DFT results

SiH₃CH₃* → CH₃* + SiH₃* on PF₃-precovered (4.3 nm⁻²) Co/Si-terminated CoSi(100), surface cell area 1.17 nm²
functional: optB88-vdW//rev-vdW-DF2
remark: the same calculation in rev-vdW-DF2 missed its lab check on clean surfaces' barriers
activation energy (Ea) relative to the adsorbed reactant state: 1.49 eV
transition-state energy relative to the separately adsorbed products: 1.25 eV
apparent activation energy relative to the gas-phase reactant: 0.34 eV

the reaction CH3CNCH2* → CH3CNCH* + H* on Co/Si-terminated CoSi2(110)
functional: rev-vdW-DF2
remark: this method missed its lab check
activation energy (Ea) relative to the adsorbed reactant state: 0.89 eV